Relaxed structures from a DFT study of interstitial O near the interface of SiO2 on the polar faces of GaN

They can include metastable forms and reference structures, such as a clean host or a free molecule. Learned potentials proposed many of the starting structures, and made any amorphous part.

A periodic cell (Ga79H6N75O74Si33, net moment 2 μB), relaxed in r2SCAN:
267
Lattice="11.4786 0 0 -0.4415 11.4701 0 0.483 -0.349 25.1699" pbc="T T T"
N 2.292 8.857 0.434
N 8.449 7.211 0.514
N 4.586 11.121 0.604
N 9.372 4.189 0.698
N 6.241 4.888 0.741
N 3.214 5.741 0.716
N 0.107 6.487 0.717
N 5.402 8.022 0.687
N 1.881 0.468 0.848
N 1.003 3.475 0.848
N 10.702 9.571 0.827
N 7.713 10.363 0.847
N 10.307 1.192 0.905
N 7.189 1.93 0.893
N 4.104 2.729 0.965
Ga 4.063 9.357 1.22
Ga 3.711 0.889 1.349
Ga 8.006 5.439 1.266
Ga 1.871 7.072 1.261
Ga 10.244 7.744 1.255
Ga 7.19 8.557 1.33
Ga 1.02 10.096 1.322
Ga 6.749 0.12 1.39
Ga 8.969 2.436 1.432
Ga 2.757 4.003 1.434
Ga 11.113 4.745 1.36
Ga 4.992 6.211 1.368
Ga 0.556 1.71 1.499
Ga 5.875 3.193 1.521
Ga 9.447 10.894 1.499
N 1.893 7.059 3.242
N 10.244 7.786 3.244
N 4.085 9.325 3.223
N 3.674 0.893 3.329
N 11.14 4.73 3.318
N 8.055 5.503 3.254
N 4.986 6.265 3.308
N 7.187 8.543 3.283
N 1.015 10.076 3.284
N 6.747 0.125 3.35
N 0.578 1.682 3.42
N 8.947 2.439 3.383
N 5.869 3.196 3.434
N 2.765 3.985 3.368
N 9.414 10.849 3.422
Ga 3.213 5.786 3.935
Ga 0.116 6.534 3.893
Ga 8.504 7.266 3.941
Ga 5.41 8.058 3.922
Ga 2.342 8.824 3.937
Ga 1.908 0.381 3.965
Ga 10.282 1.174 4.025
Ga 7.19 1.904 4.013
Ga 4.086 2.68 3.992
Ga 0.996 3.48 3.989
Ga 9.365 4.241 3.955
Ga 6.313 5.003 3.977
Ga 10.738 9.546 3.959
Ga 7.632 10.321 3.979
Ga 4.538 11.085 3.966
N 1.894 0.382 5.919
N 4.09 2.686 5.94
N 1.002 3.467 5.923
N 9.361 4.238 5.902
N 6.307 5.004 5.924
N 3.234 5.786 5.878
N 0.129 6.535 5.862
N 8.511 7.276 5.908
N 5.429 8.06 5.895
N 2.347 8.836 5.904
N 10.748 9.559 5.918
N 7.637 10.325 5.936
N 4.542 11.094 5.933
N 10.285 1.161 5.97
N 7.182 1.914 5.951
Ga 2.777 4.007 6.504
Ga 11.135 4.748 6.487
Ga 1.902 7.043 6.509
Ga 6.754 0.129 6.576
Ga 3.644 0.895 6.566
Ga 0.591 1.668 6.552
Ga 8.947 2.448 6.554
Ga 5.868 3.216 6.553
Ga 8.057 5.506 6.598
Ga 4.993 6.28 6.563
Ga 10.277 7.788 6.551
Ga 7.193 8.547 6.575
Ga 4.113 9.314 6.58
Ga 1.015 10.09 6.597
Ga 9.415 10.822 6.565
N 2.776 4.033 8.432
N 11.123 4.73 8.414
N 1.923 7.047 8.444
N 6.761 0.132 8.533
N 3.625 0.904 8.523
N 0.606 1.675 8.513
N 8.941 2.438 8.486
N 5.864 3.223 8.5
N 5.014 6.28 8.523
N 10.28 7.779 8.514
N 7.21 8.55 8.541
N 9.441 10.807 8.518
N 8.048 5.497 8.563
N 4.129 9.314 8.557
N 1.017 10.111 8.585
Ga 4.065 2.73 9.047
Ga 1.002 3.498 8.997
Ga 0.165 6.485 9.034
Ga 10.29 1.167 9.071
Ga 7.177 1.938 9.142
Ga 9.392 4.21 9.149
Ga 4.536 11.137 9.136
Ga 6.276 4.981 9.239
Ga 3.242 5.79 9.156
Ga 8.52 7.272 9.211
Ga 5.471 8.03 9.212
Ga 2.335 8.8 9.153
Ga 10.75 9.527 9.226
Ga 7.672 10.335 9.176
Ga 1.885 0.427 9.288
N 10.257 1.134 10.946
N 4.019 2.758 10.93
N 1.16 3.769 10.886
N 0.249 6.429 10.912
N 7.136 1.934 11.089
N 9.375 4.17 11.081
N 3.309 5.837 11.074
N 2.374 8.8 11.108
N 7.718 10.342 11.126
N 4.511 11.163 11.113
N 8.517 7.245 11.189
N 5.5 8.066 11.236
N 6.23 4.949 11.257
N 10.791 9.428 11.26
N 1.883 0.446 11.381
Ga 4.135 9.35 11.494
Ga 6.786 0.149 11.724
Ga 8.945 2.382 11.702
Ga 5.747 3.108 11.725
Ga 10.355 7.52 11.716
Ga 9.502 10.838 11.687
Ga 3.732 1.067 11.774
Ga 2.847 4.081 11.763
Ga 11.104 4.677 11.818
Ga 8.036 5.418 11.767
Ga 1.926 6.981 11.795
Ga 7.278 8.598 11.906
Ga 1.084 10.011 11.936
Ga 4.962 6.294 11.977
Ga 0.319 1.44 12.06
O 11.584 3.104 12.824
O 10.604 6.048 13.109
O 4.869 2.028 13.204
O 10.819 0.165 13.281
H 2.808 3.992 13.275
H 1.712 6.886 13.301
O 8.799 1.869 13.442
O 6.122 11.203 13.44
O 8.159 5.284 13.563
O 7.4 8.894 13.707
O 1.387 9.697 13.685
O 4.774 6.385 13.801
Si 9.698 0.865 14.319
Si 9.556 5.586 14.288
Si 6.994 10.29 14.438
Si 4.914 2.4 14.814
O 6.008 3.615 14.898
O 8.368 11.092 14.871
O 3.116 8.055 14.956
Si 2.317 9.461 14.965
O 3.455 10.633 14.96
O 10.064 4.278 15.06
Si 3.893 6.646 15.135
O 3.449 2.874 15.308
O 2.783 5.449 15.312
O 9.552 6.859 15.287
O 10.501 1.667 15.468
O 5.386 1.162 15.731
O 0.927 3.48 15.749
O 5.989 10.158 15.718
Si 2.448 3.99 15.935
Si 10.835 3.184 15.958
O 7.333 5.806 16.048
Si 4.656 11.049 15.977
Si 6.736 4.279 16.191
O 1.464 9.553 16.321
Si 8.457 6.934 16.461
O 4.742 6.742 16.556
O 7.855 3.25 16.728
O 8.101 8.506 16.689
O 10.424 9.859 16.867
O 5.59 4.408 17.335
O 10.302 3.291 17.507
O 2.644 4.081 17.516
Si 0.419 9.583 17.523
Si 8.945 9.639 17.505
O 4.151 10.795 17.491
O 8.03 10.958 17.707
Si 5.229 5.902 17.879
O 9.075 6.456 17.879
Si 8.77 3.167 18.075
O 0.457 8.16 18.317
O 0.835 10.79 18.543
O 6.563 6.41 18.701
O 8.505 1.796 18.873
Si 2.706 4.84 18.922
Si 4.801 -0.186 19.02
Si 7.936 0.294 19.023
O 4.028 5.789 18.95
O 9.313 9.182 19.024
O 8.314 4.343 19.105
Si 8.098 5.952 19.075
O 6.344 0.258 19.159
O 1.411 5.782 19.161
O 3.918 1.153 19.27
Si 0.948 7.274 19.585
O 2.818 3.638 19.976
O 3.951 10.043 20.004
Si 1.126 -0.163 20.081
O 2.235 8.004 20.233
O 1.598 1.366 20.331
Si 3.069 2.082 20.302
Si 9.369 10.088 20.375
O 8.07 11.043 20.365
O 8.565 6.603 20.471
O 10.619 11.104 20.494
O 11.201 7.101 20.654
Si 2.811 9.344 20.935
O 1.593 10.401 21.059
Si 9.743 7.344 21.302
O 9.453 8.93 21.485
O 3.938 2.181 21.66
O 5.335 0.031 22.328
O 3.219 8.912 22.455
Si 4.82 1.472 22.795
O 9.648 6.742 22.83
O 5.716 8.958 23.401
O 4.91 4.466 23.504
O 11.057 4.582 23.537
O 1.101 7.649 23.514
O 6.04 2.234 23.557
O 9.771 2.221 23.617
O 8.356 4.407 23.628
O 2.318 5.045 23.559
O 1.114 1.187 23.728
O 6.964 6.559 23.656
O 7.781 -0.25 23.801
O 4.269 6.908 23.8
O 8.306 8.633 23.836
Si 2.276 8.698 23.776
O 9.906 10.646 23.822
Ga 5.593 10.699 23.774
O 3.693 1.035 23.949
Ga 0.75 5.897 23.924
Si 8.518 7.048 23.945
O 1.639 10.201 23.871
Si 9.784 3.762 24.042
Ga 6.596 3.999 23.959
Ga 10.85 0.887 24.1
Si 3.769 5.381 24.088
Si 5.727 7.56 24.085
Si 8.439 10.168 24.245
Si 2.306 0.279 24.257
H 7.643 1.545 25.037
H 1.495 3.072 24.994
H 11.131 9.344 24.98
H 4.665 2.403 25.119

A periodic cell (Ga79H6N75O74Si33), relaxed in r2SCAN:
267
Lattice="11.4786 0 0 -0.4415 11.4701 0 0.483 -0.349 25.1699" pbc="T T T"
N 2.3 8.863 0.434
N 8.457 7.216 0.512
N 4.592 11.13 0.604
N 9.38 4.196 0.7
N 6.248 4.894 0.744
N 3.22 5.747 0.718
N 0.115 6.494 0.718
N 5.409 8.027 0.687
N 1.887 0.477 0.847
N 1.008 3.482 0.85
N 10.708 9.578 0.825
N 7.719 10.371 0.844
N 10.313 1.202 0.906
N 7.196 1.94 0.897
N 4.109 2.737 0.967
Ga 4.07 9.364 1.216
Ga 8.013 5.445 1.268
Ga 1.878 7.077 1.264
Ga 10.252 7.75 1.255
Ga 7.196 8.563 1.325
Ga 1.028 10.105 1.317
Ga 6.756 0.128 1.388
Ga 3.716 0.898 1.353
Ga 8.976 2.445 1.439
Ga 2.761 4.009 1.439
Ga 11.12 4.752 1.364
Ga 4.997 6.216 1.37
Ga 0.562 1.718 1.502
Ga 5.879 3.2 1.526
Ga 9.453 10.903 1.496
N 1.898 7.06 3.248
N 10.251 7.789 3.244
N 4.09 9.332 3.217
N 6.751 0.134 3.348
N 3.677 0.904 3.333
N 11.147 4.734 3.322
N 8.062 5.505 3.257
N 4.988 6.268 3.311
N 7.19 8.549 3.277
N 1.021 10.085 3.279
N 0.583 1.691 3.422
N 8.954 2.449 3.391
N 5.869 3.201 3.44
N 2.766 3.989 3.372
N 9.418 10.859 3.419
Ga 3.217 5.783 3.946
Ga 0.12 6.534 3.902
Ga 8.506 7.271 3.934
Ga 5.413 8.063 3.917
Ga 2.348 8.83 3.928
Ga 10.743 9.553 3.947
Ga 1.911 0.39 3.969
Ga 10.289 1.182 4.03
Ga 7.194 1.913 4.014
Ga 4.085 2.691 4.005
Ga 1 3.486 4.003
Ga 9.377 4.25 3.97
Ga 6.318 5.008 3.979
Ga 7.635 10.328 3.971
Ga 4.543 11.093 3.961
N 1.895 0.391 5.924
N 1.002 3.469 5.937
N 9.379 4.249 5.923
N 6.313 5.008 5.926
N 3.235 5.773 5.892
N 0.13 6.53 5.873
N 8.507 7.281 5.896
N 5.428 8.062 5.887
N 2.353 8.841 5.891
N 10.751 9.567 5.901
N 7.637 10.332 5.927
N 4.546 11.102 5.926
N 10.292 1.17 5.976
N 7.185 1.925 5.951
N 4.084 2.701 5.957
Ga 11.155 4.743 6.538
Ga 1.91 7.049 6.497
Ga 10.272 7.798 6.529
Ga 9.417 10.827 6.549
Ga 6.758 0.139 6.569
Ga 3.65 0.901 6.564
Ga 0.597 1.679 6.579
Ga 8.95 2.456 6.556
Ga 5.867 3.224 6.559
Ga 2.758 4.004 6.556
Ga 8.061 5.514 6.595
Ga 4.994 6.282 6.56
Ga 7.191 8.552 6.562
Ga 4.117 9.321 6.57
Ga 1.019 10.09 6.578
N 1.937 7.055 8.422
N 6.766 0.147 8.525
N 3.637 0.907 8.518
N 0.611 1.668 8.544
N 8.944 2.45 8.488
N 5.86 3.23 8.506
N 2.733 4.019 8.499
N 11.159 4.725 8.485
N 5.012 6.28 8.519
N 10.263 7.802 8.478
N 7.203 8.555 8.526
N 4.136 9.323 8.545
N 9.433 10.811 8.499
N 8.049 5.506 8.561
N 1.021 10.097 8.558
Ga 0.168 6.54 9.003
Ga 10.283 1.161 9.058
Ga 7.182 1.951 9.145
Ga 4.063 2.732 9.065
Ga 9.394 4.221 9.142
Ga 2.346 8.8 9.137
Ga 4.547 11.143 9.128
Ga 0.992 3.454 9.178
Ga 6.276 4.988 9.239
Ga 3.237 5.792 9.153
Ga 8.518 7.286 9.194
Ga 5.468 8.032 9.201
Ga 10.749 9.543 9.197
Ga 7.665 10.338 9.154
Ga 1.905 0.399 9.26
N 10.238 1.122 10.932
N 4.018 2.764 10.945
N 0.227 6.622 10.864
N 7.164 1.961 11.095
N 9.399 4.208 11.083
N 3.295 5.844 11.062
N 2.404 8.797 11.086
N 7.692 10.344 11.102
N 4.534 11.173 11.106
N 1.044 3.749 11.183
N 8.511 7.273 11.175
N 5.498 8.068 11.225
N 10.784 9.503 11.234
N 1.941 0.365 11.318
N 6.234 4.961 11.256
Ga 4.149 9.363 11.48
Ga 11.099 4.957 11.617
Ga 6.795 0.171 11.712
Ga 8.981 2.411 11.693
Ga 5.752 3.115 11.726
Ga 10.338 7.643 11.678
Ga 9.456 10.837 11.665
Ga 3.747 1.065 11.763
Ga 2.861 4.104 11.791
Ga 8.036 5.446 11.766
Ga 1.921 7.007 11.774
Ga 7.262 8.606 11.893
Ga 1.114 9.975 11.905
Ga 0.355 1.23 11.978
Ga 4.95 6.301 11.965
O 0.538 2.986 12.402
O 10.63 6.101 13.079
O 4.889 2.017 13.203
O 10.835 0.136 13.269
H 2.95 4.055 13.303
H 1.728 6.884 13.281
O 8.89 1.918 13.44
O 6.166 11.247 13.437
O 8.188 5.31 13.557
O 7.434 8.927 13.687
O 1.416 9.71 13.666
O 4.803 6.409 13.792
Si 9.742 0.874 14.312
Si 9.604 5.59 14.253
Si 7.023 10.316 14.429
Si 4.945 2.4 14.808
O 6.041 3.617 14.874
O 3.136 8.066 14.948
O 8.394 11.12 14.87
O 10.125 4.25 14.966
Si 2.34 9.472 14.952
O 3.48 10.643 14.955
Si 3.926 6.665 15.128
O 3.489 2.88 15.319
O 2.825 5.462 15.318
O 9.611 6.828 15.296
O 10.571 1.662 15.452
O 5.418 1.167 15.732
O 0.968 3.492 15.698
O 6.014 10.165 15.702
Si 10.879 3.192 15.923
Si 2.484 4 15.926
O 7.362 5.813 16.035
Si 4.682 11.054 15.973
Si 6.762 4.288 16.167
O 1.482 9.564 16.305
O 4.78 6.765 16.546
Si 8.498 6.927 16.45
O 7.884 3.26 16.702
O 8.143 8.5 16.666
O 10.45 9.87 16.862
O 5.609 4.417 17.305
O 10.331 3.321 17.463
O 2.636 4.085 17.511
Si 0.445 9.592 17.515
Si 8.971 9.636 17.493
O 4.182 10.797 17.488
O 8.043 10.947 17.691
Si 5.256 5.909 17.862
O 9.102 6.457 17.876
Si 8.804 3.175 18.044
O 0.483 8.167 18.308
O 0.865 10.796 18.535
O 6.588 6.403 18.695
O 8.553 1.795 18.831
Si 2.725 4.848 18.913
O 4.048 5.793 18.925
Si 4.831 -0.178 19.016
Si 7.964 0.301 19.002
O 9.333 9.181 19.014
O 6.372 0.28 19.148
O 8.344 4.339 19.086
Si 8.123 5.948 19.068
O 1.434 5.792 19.167
O 3.941 1.157 19.266
Si 0.969 7.286 19.582
O 2.848 3.646 19.967
O 3.984 10.05 20.003
Si 1.153 -0.154 20.071
O 2.256 8.02 20.229
O 1.615 1.379 20.316
Si 3.09 2.09 20.294
O 8.099 11.056 20.346
Si 9.391 10.091 20.363
O 8.588 6.595 20.465
O 10.648 11.098 20.484
O 11.22 7.117 20.649
Si 2.838 9.358 20.933
O 1.627 10.423 21.054
Si 9.759 7.349 21.297
O 9.459 8.934 21.476
O 3.953 2.187 21.656
O 5.341 0.036 22.331
O 3.234 8.92 22.454
Si 4.829 1.48 22.797
O 9.66 6.75 22.826
O 5.726 8.965 23.404
O 4.919 4.471 23.507
O 11.065 4.591 23.538
O 1.113 7.655 23.512
O 6.049 2.24 23.56
O 9.778 2.231 23.617
O 8.364 4.417 23.631
O 2.326 5.05 23.56
O 1.12 1.194 23.727
O 6.974 6.567 23.653
O 7.789 -0.243 23.799
O 4.277 6.914 23.8
O 8.319 8.64 23.834
Si 2.288 8.705 23.774
Ga 5.601 10.706 23.777
O 9.914 10.655 23.822
O 3.698 1.049 23.948
Ga 0.76 5.904 23.926
Si 8.528 7.054 23.942
O 1.652 10.209 23.869
Si 9.793 3.771 24.044
Ga 6.604 4.005 23.963
Ga 10.856 0.897 24.102
Si 3.776 5.386 24.09
Si 5.735 7.565 24.085
Si 8.447 10.175 24.243
Si 2.314 0.288 24.256
H 7.652 1.558 25.041
H 1.501 3.08 24.996
H 11.134 9.35 24.978
H 4.669 2.41 25.121

A periodic cell (Ga79H6N75O74Si33, charge -1, net moment 1 μB), relaxed in r2SCAN:
267
Lattice="11.4786 0 0 -0.4415 11.4701 0 0.483 -0.349 25.1699" pbc="T T T"
N 2.288 8.86 0.428
N 8.444 7.214 0.512
N 4.583 11.126 0.599
N 9.367 4.192 0.694
N 6.238 4.891 0.739
N 3.212 5.745 0.709
N 0.103 6.49 0.711
N 5.4 8.024 0.682
N 1.874 0.472 0.844
N 0.997 3.479 0.842
N 10.695 9.574 0.82
N 7.707 10.367 0.838
N 10.3 1.199 0.901
N 7.186 1.935 0.891
N 4.102 2.733 0.96
Ga 4.06 9.359 1.216
Ga 8.002 5.442 1.274
Ga 1.867 7.072 1.262
Ga 10.24 7.746 1.258
Ga 7.185 8.562 1.332
Ga 1.014 10.099 1.319
Ga 6.746 0.125 1.392
Ga 3.706 0.894 1.35
Ga 8.963 2.442 1.44
Ga 2.752 4.006 1.431
Ga 11.108 4.748 1.362
Ga 4.988 6.214 1.371
Ga 0.55 1.715 1.5
Ga 5.872 3.196 1.526
Ga 9.44 10.899 1.494
N 1.888 7.052 3.238
N 10.237 7.782 3.24
N 4.084 9.324 3.209
N 6.746 0.129 3.346
N 3.67 0.896 3.323
N 11.133 4.729 3.315
N 8.05 5.5 3.257
N 4.981 6.263 3.308
N 7.181 8.546 3.28
N 1.009 10.075 3.275
N 0.571 1.685 3.414
N 8.941 2.444 3.385
N 5.865 3.197 3.434
N 2.758 3.985 3.359
N 9.405 10.853 3.411
Ga 3.209 5.778 3.945
Ga 0.109 6.53 3.903
Ga 8.495 7.266 3.945
Ga 5.405 8.057 3.929
Ga 2.342 8.82 3.924
Ga 10.726 9.548 3.949
Ga 1.902 0.384 3.963
Ga 10.276 1.175 4.029
Ga 7.185 1.906 4.027
Ga 4.079 2.687 3.997
Ga 0.991 3.483 3.995
Ga 9.364 4.242 3.975
Ga 6.307 5.002 3.99
Ga 7.627 10.324 3.988
Ga 4.537 11.084 3.96
N 1.889 0.381 5.907
N 4.082 2.696 5.935
N 0.995 3.469 5.918
N 9.362 4.236 5.921
N 6.302 5.001 5.932
N 3.23 5.767 5.883
N 0.119 6.526 5.865
N 8.495 7.273 5.902
N 5.423 8.055 5.895
N 2.352 8.825 5.876
N 10.728 9.559 5.894
N 7.633 10.327 5.94
N 4.546 11.088 5.912
N 10.278 1.163 5.964
N 7.177 1.914 5.96
Ga 3.655 0.895 6.541
Ga 2.757 3.994 6.548
Ga 11.141 4.735 6.531
Ga 1.902 7.036 6.499
Ga 10.261 7.79 6.542
Ga 6.746 0.127 6.596
Ga 0.582 1.677 6.559
Ga 8.944 2.441 6.578
Ga 5.857 3.214 6.576
Ga 8.051 5.504 6.611
Ga 4.984 6.276 6.579
Ga 7.184 8.548 6.588
Ga 4.109 9.317 6.583
Ga 1.007 10.069 6.551
Ga 9.411 10.83 6.579
N 1.927 7.033 8.418
N 6.751 0.131 8.545
N 3.65 0.903 8.47
N 0.605 1.678 8.495
N 8.944 2.426 8.507
N 5.853 3.217 8.517
N 2.742 4.008 8.474
N 11.134 4.717 8.462
N 5.001 6.277 8.534
N 10.252 7.787 8.485
N 7.199 8.555 8.547
N 4.127 9.321 8.55
N 1.006 10.055 8.502
N 9.436 10.826 8.528
N 8.036 5.493 8.571
Ga 0.157 6.518 9.002
Ga 1.904 0.373 9.131
Ga 10.311 1.171 9.121
Ga 4.05 2.712 9.088
Ga 2.335 8.784 9.136
Ga 7.174 1.934 9.167
Ga 0.995 3.476 9.157
Ga 9.379 4.203 9.159
Ga 3.224 5.769 9.169
Ga 8.507 7.274 9.217
Ga 5.457 8.033 9.228
Ga 10.742 9.532 9.215
Ga 7.669 10.343 9.202
Ga 4.521 11.147 9.175
Ga 6.263 4.976 9.259
N 0.222 6.517 10.865
N 10.355 1.186 11.025
N 3.989 2.736 10.961
N 1.889 0.237 11.059
N 7.158 1.939 11.106
N 0.95 3.484 11.123
N 9.368 4.179 11.1
N 3.25 5.773 11.077
N 2.379 8.761 11.072
N 7.728 10.373 11.136
N 8.498 7.252 11.194
N 5.481 8.063 11.246
N 10.767 9.442 11.217
N 4.482 11.185 11.151
N 6.218 4.946 11.266
Ga 4.113 9.363 11.498
Ga 11.128 4.829 11.593
Ga 6.763 0.156 11.742
Ga 0.648 1.626 11.713
Ga 8.966 2.373 11.734
Ga 5.725 3.094 11.735
Ga 10.343 7.579 11.67
Ga 9.538 10.873 11.747
Ga 2.739 4.001 11.785
Ga 8.02 5.426 11.788
Ga 1.907 6.979 11.776
Ga 3.617 1.079 11.883
Ga 7.269 8.624 11.915
Ga 1.067 9.983 11.868
Ga 4.912 6.269 11.965
O 2.077 1.465 12.986
O 10.65 6.005 13.071
O 4.983 2.077 13.222
H 2.763 4.089 13.309
H 1.713 6.884 13.286
O 10.685 -0.075 13.376
O 8.877 1.88 13.478
O 6.104 11.189 13.455
O 8.191 5.291 13.581
O 1.449 9.666 13.609
O 7.428 8.919 13.719
O 4.769 6.383 13.797
Si 9.699 0.786 14.345
Si 9.623 5.537 14.254
Si 6.971 10.293 14.469
Si 4.986 2.419 14.818
O 6.077 3.634 14.921
Si 2.321 9.472 14.93
O 10.135 4.191 14.968
O 3.143 8.075 14.977
O 3.432 10.664 14.981
O 8.252 11.157 15.013
Si 3.908 6.658 15.138
O 3.535 2.913 15.336
O 2.79 5.472 15.349
O 9.643 6.777 15.305
O 10.554 1.604 15.47
O 5.423 1.162 15.737
O 0.977 3.442 15.692
O 5.937 10.107 15.723
Si 10.886 3.124 15.923
Si 2.483 3.988 15.926
Si 4.648 11.057 15.979
O 7.378 5.81 16.072
Si 6.787 4.286 16.211
O 1.431 9.547 16.27
Si 8.528 6.916 16.452
O 4.782 6.737 16.552
O 7.907 3.254 16.739
O 8.16 8.488 16.655
O 10.425 9.91 16.894
O 5.638 4.405 17.357
O 10.358 3.285 17.476
O 2.619 4.072 17.52
Si 0.431 9.609 17.503
Si 8.944 9.641 17.5
O 4.162 10.824 17.508
O 7.993 10.928 17.73
Si 5.264 5.902 17.876
O 9.119 6.465 17.893
Si 8.834 3.162 18.069
O 0.465 8.191 18.317
O 0.886 10.807 18.521
O 6.596 6.4 18.718
O 8.566 1.787 18.867
Si 2.717 4.853 18.909
O 4.047 5.79 18.933
Si 4.818 -0.154 19.029
Si 7.948 0.303 19.034
O 9.297 9.167 19.021
O 8.383 4.34 19.105
Si 8.136 5.947 19.076
O 6.356 0.309 19.19
O 1.432 5.81 19.153
O 3.926 1.18 19.279
Si 0.964 7.3 19.577
O 2.825 3.664 19.984
O 3.972 10.071 20.017
Si 1.145 -0.148 20.055
O 2.251 8.033 20.225
O 1.596 1.387 20.317
Si 3.067 2.106 20.302
Si 9.379 10.084 20.361
O 8.086 11.049 20.377
O 10.636 11.096 20.448
O 8.592 6.596 20.479
O 11.225 7.114 20.655
Si 2.825 9.37 20.934
O 1.609 10.431 21.053
Si 9.765 7.35 21.304
O 9.476 8.937 21.483
O 3.927 2.194 21.669
O 5.33 0.039 22.33
O 3.221 8.928 22.455
Si 4.813 1.48 22.798
O 9.662 6.752 22.835
O 5.718 8.964 23.399
O 4.911 4.475 23.497
O 11.056 4.584 23.533
O 1.104 7.652 23.505
O 6.034 2.241 23.558
O 9.768 2.228 23.608
O 8.353 4.41 23.62
O 2.317 5.051 23.553
O 6.967 6.566 23.649
O 1.108 1.191 23.723
O 7.777 -0.245 23.791
O 4.27 6.914 23.793
O 8.309 8.639 23.826
Si 2.274 8.704 23.774
Ga 5.589 10.705 23.776
O 9.9 10.654 23.815
O 3.685 1.04 23.948
Ga 0.747 5.901 23.922
Si 8.521 7.054 23.944
O 1.631 10.205 23.866
Si 9.781 3.767 24.041
Ga 6.594 4.005 23.963
Ga 10.844 0.894 24.101
Si 3.768 5.387 24.084
Si 5.728 7.564 24.082
Si 8.434 10.173 24.239
Si 2.299 0.283 24.256
H 7.641 1.551 25.035
H 1.487 3.077 24.988
H 11.123 9.343 24.974
H 4.666 2.407 25.115
